Computed values

Q: What does SevenNet-0 (machine-learned potential) give for Nb-site Cd (5-fold site) in γ-Nb4N3 (#139) (1 in every 20 substituted)?
A: The energy of substitution is 3.30 eV.

Q: What does GGA-PBEsol give for Ga-site Si in GaMnCu2Se4 (#121) (1 in every 4 substituted)?
A: The energy of substitution is 0.47 eV.